Calculated properties

We ran HSE06 on the magnesium vanadium iodide Mg2VI6 in P-31m, trigonal and found that its computed single-layer band gap is 4.10 eV. When O_F in silver bismuth fluoride AgBiF4 in P4/mmm, tetragonal (growth conditions giving the lowest defect formation energy) is calculated with r2SCAN with HSE06 band edges (remark: further charges may be stable), the formation energy at the VBM for charge state 0 is 1.47 eV and the formation energy at the VBM for charge state -1 is 3.16 eV. When the (001) surface of GaVO4 in C2/m (ending in 2 O over GaO, from the bulk band edges) is calculated with r2SCAN, the ionization potential (IP) is 7.38 eV. We ran r2SCAN with HSE06 band edges on Al_Si in coesite (SiO2) (8f position, fractional coordinates 0.22, 0.41, 0.46, synthesis conditions most favouring the defect) (remark: further charges may be stable) and found that its formation energy at the VBM for charge state +2 is 2.32 eV, its formation energy at the VBM for charge state 0 is 1.78 eV and its formation energy at the VBM for charge state -1 is 4.12 eV. We ran r2SCAN+rVV10 on Ca(NH2SO3)2·4H2O in C2/c, monoclinic and found that its shortest H–O bond length is 0.97 Å, its shortest N–H bond length is 1.02 Å, its shortest S–O bond length is 1.46 Å and its shortest Ca–O bond length is 2.42 Å. When the (010) surface plane of strontium copper indium nitride Sr8Cu3In4N5 in Immm, orthorhombic (Sr4InN2 termination above Cu3In2N) is calculated with r2SCAN, the Δz of surface In (positive away from the slab center) is -0.10 Å, the Δz of surface Sr (positive away from the slab center) is 0.11 Å and the Δz of surface N (positive away from the slab center) is -0.05 Å. We ran r2SCAN on a single calcium impurity atom in zirconium germanide ZrGe2 in Cmcm, orthorhombic (remark: it replaces Zr; with a chemical potential of -1.88 eV for the replaced atom) and found that its enthalpy of solution from the pure element is -1.01 eV. When a neutral Sc vacancy in ScNiGe in Pnma (Sc-rich) is calculated with r2SCAN, the formation energy is 3.73 eV.